Calculated properties

A Li-on-Co substitution (Li_Co) in β-CoAl (1 in 16) was studied in GGA-PBEsol, where its substitution energy equals 1.2 eV.
Within HSE, the (110) surface of K2LaO6At (Fm-3m) (9.2 Å film) is found to have an electron affinity of 4.7 eV.
A neutral Si vacancy (next to 1 C) in Si3CGe2 (C2221) (24-atom cell, from the pure elements) was studied in vdW-DF3-opt2 (remark: doubtful: it includes the strain energy of another functional's geometry), where its formation energy equals 2.1 eV.
Within r²SCAN, a neutral Pt interstitial (Pt_i) in Y6PtIn2 (P-62m) (27-atom cell, from the pure elements) is found to have a formation energy of -1.6 eV.
a (100)-oriented YNiCuSi2 surface (I-4m2) (7.9 Å film) was studied in GGA-PBEsol, where its density of states within about 0.2 eV of the Fermi level equals 0.632 states/eV per atom.
Within GGA-PBEsol, a (010)-oriented ScZrGe4 surface (Amm2) (3.8 Å film) is found to have a calculated band gap of 0.0 eV.
Within r²SCAN, Ta2MoO6 (C2/m) is found to have a density of states within about 0.4 eV of the Fermi level of 0.402 states/eV per atom, a spin polarisation near the Fermi level of 6.03 % and a largest spin moment on one atom of 2.038 μB.
Within GGA-PBEsol, a (001)-oriented Ti2TaSi6 surface (C222) (6.5 Å film) is found to have a work function of 4.0 eV.
An In-on-Si substitution (In_Si) (4-fold site) in La2AuCu4Si3 (C222) (1 in 9) was studied in HSE, where its density of states within about 0.4 eV of the Fermi level equals 0.343 states/eV per atom.
ZnInGeAs3 (Cm) was studied in MACE-MPA-0 (machine-learned potential), where its volume equals 26 Å³/atom.
Within GGA-PBEsol, TaCoNi2 (I-4m2) (remark: without LO-TO splitting) is found to have a highest zone-center phonon of 243 cm-1.
An Au-on-Mn substitution (Au_Mn) in orthorhombic MnAl6 (1 in 4) was studied in GGA-PBEsol, where its substitution energy equals 0.9 eV.
a (100)-oriented marcasite-type RuN2 surface (8.1 Å film) was studied in GGA-PBEsol, where its work function equals 4.6 eV.
Within GGA-PBEsol, a neutral Cd vacancy (V_Cd) (next to 4 S) in Cd6S4SeTe (R3) (24-atom cell) (remark: doubtful) is found to have a net spin moment of the cell of 0.257 μB and a largest spin moment on one atom of 0.034 μB.
a (010)-oriented TiVO4 surface (P2_1/m) (5.5 Å film) was studied in PBEsol+SOC, where its magnetic moment equals 0.2 μB/atom.
Within rVV10, BiAs3S6 (P21/m) (remark: without LO-TO splitting) is found to have a highest zone-center phonon of 332 cm-1.